DFT results

Crystal & Symmetry & System & Functional & Result \\
\hline
(111)-oriented strontium iron niobate surface & No. 225 & half a layer of Fe termination above SrO$_3$ & r2SCAN+U & outward shift δz of outer Fe atoms with respect to mid-slab -0.40 Å \\
Zr-Ga compound Zr$_2$Ga & No. 140 & (101) face, Zr termination above Ga & DFT (r2SCAN) & outward shift δz of outer Zr atoms with respect to mid-slab -0.20 Å \\
Ba-In compound BaIn$_2$ & No. 74 & (101) face, Ba termination above 2 In & DFT (r2SCAN) & outward shift δz of outer Ba atoms with respect to mid-slab -0.13 Å \\
scandium indium nitride (Sc$_4$InN$_3$) & No. 194 & (10-10) face, In (out of Sc$_2$InN$_2$) termination above 2 Sc (out of Sc$_4$N$_2$), 2 N (out of Sc$_2$InN$_2$), Sc$_2$In (out of Sc$_2$InN$_2$), Sc$_2$N$_2$ (out of Sc$_4$N$_2$), Sc$_2$N$_2$ (out of Sc$_2$InN$_2$) and Sc$_2$InN$_2$ & DFT (r2SCAN) & outward shift δz of outer In atoms with respect to mid-slab 0.05 Å \\
(10-14)-oriented barium manganese carbonate surface & No. 148 & O termination above O and O & r2SCAN+U & outward shift δz of outer O atoms with respect to mid-slab -0.16 Å \\
DyFe2SiC & Cmcm & (100) surface, ending in DyFe2SiC over DyFe2SiC & DFT (r2SCAN) & outward shift δz of outer Dy atoms with respect to mid-slab -0.15 Å; outward shift δz of outer Fe atoms with respect to mid-slab -0.11 Å; outward shift δz of outer Si atoms with respect to mid-slab 0.06 Å; outward shift δz of outer C atoms with respect to mid-slab -0.02 Å \\
Zn-Al compound Zn$_5$Al$_3$ & No. 65 & (221) face, Zn$_5$Al$_3$ termination above Zn$_5$Al$_3$ & DFT (r2SCAN) & outward shift δz of outer Al atoms with respect to mid-slab -0.03 Å; outward shift δz of outer Zn atoms with respect to mid-slab -0.01 Å \\
(101)-oriented As$_2$SeS$_2$ surface & No. 14 & half a layer of As$_2$S$_2$ termination above AsSeS & r2SCAN+rVV10 & outward shift δz of outer S atoms with respect to mid-slab 0.24 Å; outward shift δz of outer As atoms with respect to mid-slab 0.00 Å \\